Computed values

cobalt silicide (CoSi₂) (space group Fm-3m), randomly distributed Si vacancies, Si-site fraction 9%, overall site fraction 5.8/100 by GGA-PBEsol => smallest nearest-neighbour separation between cobalt atoms 2.33 Å, minimum interatomic distance r_min for Co-Si pairs 2.17 Å, smallest nearest-neighbour separation between silicon atoms 2.45 Å